DFT results

Formula	Method	Result
Bi2MoO6 (100) (Pca21) on top of Y2MoO6 (010) (C2/c)	r2SCAN+rVV10 with HSE06 band edges	valence band offset Ev(Bi2MoO6) − Ev(Y2MoO6) -0.154 eV; conduction band offset Ec(Bi2MoO6) − Ec(Y2MoO6) -0.440 eV
CdSe (11-20) (P63mc) on top of HfZrO4 (001) (P21) [ferroelectric hafnia (100)]	r2SCAN+rVV10 with HSE06 band edges	valence band offset Ev(CdSe) − Ev(HfZrO4) 2.24 eV; conduction band offset Ec(CdSe) − Ec(HfZrO4) -2.02 eV
B6O (01-12) (R-3m) on top of BiGaO3 (001) (Pcca)	r2SCAN+rVV10 with HSE06 band edges	valence band offset Ev(B6O) − Ev(BiGaO3) 1.08 eV; conduction band offset Ec(B6O) − Ec(BiGaO3) 0.941 eV
P-421m BaSe3(100) on F-43m InP(111)B	r2SCAN+rVV10 with HSE06 band edges	valence band offset Ev(BaSe3) − Ev(InP) -0.0986 eV; conduction band offset Ec(BaSe3) − Ec(InP) 0.377 eV
FeS2 (100) (Pa-3) on top of BeSe (110) (F-43m)	r2SCAN+rVV10 with HSE06 band edges	valence band offset Ev(FeS2) − Ev(BeSe) -0.403 eV; conduction band offset Ec(FeS2) − Ec(BeSe) -1.50 eV
Cmc21 K2S3(010) on Fm-3m SrO(100)	r2SCAN+rVV10 with HSE06 band edges	valence band offset Ev(K2S3) − Ev(SrO) 0.751 eV; conduction band offset Ec(K2S3) − Ec(SrO) -1.66 eV
Ba2SnO4 (001) (I4/mmm) on top of 6H SiC (10-10)	r2SCAN+rVV10 with HSE06 band edges	valence band offset Ev(Ba2SnO4) − Ev(SiC) -2.06 eV; conduction band offset Ec(Ba2SnO4) − Ec(SiC) -0.550 eV
CaO (100) (Fm-3m) on top of SrMg2Bi2 (0001) (P-3m1)	r2SCAN+rVV10 with HSE06 band edges	valence band offset Ev(CaO) − Ev(SrMg2Bi2) -3.43 eV; conduction band offset Ec(CaO) − Ec(SrMg2Bi2) 1.32 eV
HfSiO4 (110) (I41/amd) on top of CrN (100) (Fm-3m)	r2SCAN+rVV10 with HSE06 band edges	valence band offset Ev(HfSiO4) − Ev(CrN) -3.55 eV; conduction band offset Ec(HfSiO4) − Ec(CrN) 2.12 eV
Sr3SiO5 (101) (P4/ncc) on top of LiI (100) (Fm-3m)	r2SCAN+rVV10 with HSE06 band edges	valence band offset Ev(Sr3SiO5) − Ev(LiI) -0.00193 eV; conduction band offset Ec(Sr3SiO5) − Ec(LiI) 0.646 eV
C (110) (Fd-3m) on top of CdSe (11-20) (P63mc)	r2SCAN+rVV10 with HSE06 band edges	valence band offset Ev(C) − Ev(CdSe) 0.205 eV; conduction band offset Ec(C) − Ec(CdSe) 4.05 eV
I-42m Cu2ZnSiTe4(001) on F-43m InAs(100)	r2SCAN+rVV10 with HSE06 band edges	valence band offset Ev(Cu2ZnSiTe4) − Ev(InAs) -0.468 eV; conduction band offset Ec(Cu2ZnSiTe4) − Ec(InAs) 0.119 eV